DFT results

DFT-r2SCAN run on Ba2AlTaO6 (Fm-3m) finished: rigidity modulus = 105 GPa, Young's modulus = 264 GPa
DFT-r2SCAN run on rhombohedral Fe6GaSi (R-3m, rhombohedral) finished: E_f = -0.1 eV atom⁻¹
DFT-r2SCAN run on rhombohedral Sn3IrF3 (R-3c, rhombohedral) finished: volume per atom = 19 A^3/atom
DFT-HSE06 run on tetragonal TlTaO3 (P41212, tetragonal) finished: calculated band-gap energy = 1.6 eV
strained cells' levels (r2SCAN, without spin-orbit coupling) run on orthorhombic GaSbTe (Pnma, orthorhombic), temperature: 600, bands: hse06, carriers: electrons, doping: 19 finished: deformation potential constant E1 for electrons = 1.9 eV
DFT-r2SCAN run on LiAgSb2Se4 (P21/m) finished: net magnetic moment μ = 0.0 μ_B/atom
r2SCAN+rVV10 run on hexagonal Lu5Sn3O (P63/mcm, hexagonal) finished: net magnetic moment μ = 0.0 μ_B/atom
DFT-r2SCAN run on rhombohedral CrZrV2O6 (R3, rhombohedral) (remark: the magnetic order is undecided) finished: largest atom-resolved magnetic moment = 2.39 μB, magnetization = 0.00 T
DFT-r2SCAN run on CsAlSeS (P21/c) finished: E_f = -1.5 eV atom⁻¹
r2SCAN+D4 run on triclinic (BF3)(SOClF)(CF4)2(010) slab (P1, triclinic) finished: surface energy γ = 0.1 J/m2
DFT-r2SCAN run on orthorhombic ErCoGa (Pnma, orthorhombic) finished: E_f = -0.5 eV atom⁻¹
DFT-r2SCAN run on rhombohedral Ti4SiN3 (R-3m, rhombohedral) finished: E_f = -1.6 eV atom⁻¹
DFT-r2SCAN run on tetragonal Sr3YO4 (I4/mmm, tetragonal) finished: smallest principal plasma frequency ħω_p = 3.14 eV, ratio of the two largest principal plasma energies (smaller/larger) = 1, flat-surface solar absorptance = 47 %, luminous transmittance in daylight (10 nm film) = 97 %, LSPR quality factor −ε′/ε″ (λ = 633 nm) = 1.55, power reflection coefficient at 633 nm = 58 %
DFT-r2SCAN run on cubic Nb6IrSi(221) slab (Pm-3, cubic) finished: surface energy γ = 2.5 J/m2
r2SCAN+U run on Na3CaFe2(PO4)3 (P-1) (remark: the magnetic order is undecided) finished: largest atom-resolved magnetic moment = 3.44 μB, magnetization = 0.00 T, energetic preference for ferromagnetism over the lowest-lying alternative ordering = -2 meV per magnetic atom
DFT-r2SCAN run on tetragonal Ba2FeO4 (I4/mmm, tetragonal) (remark: the magnetic order is undecided) finished: net magnetic moment μ = 0.6 μ_B/atom